Calculations on the (110) surface of Pb3SnSe3Te (P4mm) (15.7 Å film) with TPSS yield an ionization potential of 4.09 eV.
With r2SCAN meta-GGA, we obtain for a (10-10)-oriented slab of MgYAl intermetallic (about 9 Å thick, with Lu for the outermost Y) a mean density of states in a window of roughly ±0.2 eV centred on E<sub>F</sub> of 1.038 states/eV per atom.
Calculations on a neutral Te-on-S antisite in Cd2Zn2STe3 (Pm) (32-atom cell) with GGA-PBEsol yield a calculated largest gap near E<sub>F</sub> of 0.861 eV and a calculated HOMO-LUMO energy gap ΔE<sub>HL</sub> of 0.861 eV.
Calculations on the (110) surface plane of Ag<sub>3</sub>Cu<sub>7</sub> intermetallic (No. 123) (4.0 Å film) with HSE06 hybrid DFT yield an E<sub>vac</sub> − E<sub>F</sub> of 4.41 eV.
With HSE06 hybrid DFT, we obtain for a neutral Ca interstitial in calcium indium titanium oxide (CaIn<sub>2</sub>TiO<sub>6</sub>) (No. 146) (40-atom cell, from the pure elements) (remark: doubtful: it includes the strain energy of another functional's geometry) an E<sub>form</sub> of 1.30 eV.
With PET-OMat-S (machine-learned potential), we obtain for ZrAuGa intermetallic (No. 186) a single-crystal elastic constant C44 of 62.93 GPa, a Voigt-Reuss-Hill Poisson ratio ν<sub>VRH</sub> of 0.290, a v<sub>L</sub> (polycrystal) of 4.301 km/s, a polycrystalline transverse sound velocity of 2.339 km/s and a θ<sub>D</sub> from the mean sound velocity of 291.7 K.
Calculations on a Nb substitutional on Mg in magnesium bismuth oxide (MgBi<sub>2</sub>O<sub>6</sub>) (No. 136) (1 in 4) with r2SCAN meta-GGA (remark: doubtful) yield a net spin magnetic moment per cell of 0.000 μB and a largest local magnetic moment (spin contribution) of 0.000 μB.
With r²SCAN+rVV10, we obtain for a sheet of Mn2NiO8 (P-3) (2 layers) an ionization potential of 8.12 eV.
Calculations on a K substitutional on Ba (8-fold site) in barium tin oxide (Ba<sub>3</sub>Sn<sub>2</sub>O<sub>7</sub>) (No. 10) (1 in 6) with r2SCAN meta-GGA yield a unit cell dimension a of 4.169 Å, a lattice constant b of 4.071 Å, a lattice parameter c of 11.08 Å, an average nearest-neighbor distance at the 8-coordinate dopant site of 2.870 Å and a relative variation of the volume per atom of -2.338 %.
Calculations on the (100) surface of KP (P212121) (9.0 Å film) with r2SCAN meta-GGA yield a calculated minimum direct energy gap of 0.279 eV.
With AM05, we obtain for Ni<sub>2</sub>AuAgSn<sub>4</sub> intermetallic (No. 12) (remark: doubtful: it includes the strain energy of another functional's geometry) a ΔH<sub>f</sub> of -0.21 eV per atom.
With r2SCAN meta-GGA, we obtain for a Sc substitutional on Nb in niobium telluride (Nb<sub>3</sub>Te<sub>4</sub>) (No. 176) (16.7% Sc) a unit cell dimension a of 10.96 Å, a lattice parameter c of 3.742 Å, an average nearest-neighbor distance at the 8-coordinate dopant site of 3.034 Å and a relative variation of the volume per atom of 2.815 %.
Calculations on a Sn substitutional on Al in SrGa<sub>3</sub>Al<sub>4</sub> intermetallic (No. 123) (1 in 16) with r2SCAN meta-GGA (remark: doubtful) yield a substitutional energy of 0.65 eV.
Calculations on the (100) surface of HfNb2CN2 (I4mm) (9.4 Å film) with HSE06 hybrid DFT yield an E<sub>vac</sub> − E<sub>F</sub> of 3.38 eV.
With GGA-PBEsol, we obtain for VMoMnFeAl (No. 160) a bulk elastic modulus of 239 GPa.
With GGA-PBEsol, we obtain for a neutral Cr-on-P antisite (6-fold site) in MgCr6P4 (P-6m2) (33-atom cell, from the pure elements) an E<sub>form</sub> of 3.54 eV.